First-principles data

Calculations on the band of the bend of CH bonded to two C and Hf (mixed with the C-C stretch of CH bonded to two C and Hf; the 2nd highest in wavenumber of 7 such; 2 modes per cell) at the reacting site after the step O-H* + Hf(MeCp)2Me(OMe) → O-Hf(MeCp)Me(OMe)* + MeCpH on α-cristobalite SiO2(101) with 4.9 single silanols per nm² (1.6 nm² cell) with rev-vdW-DF2 (remark: not checked against measurements; the product may have lower forms) yield an IR intensity per cell with the field normal to the surface of 0.2 km/mol.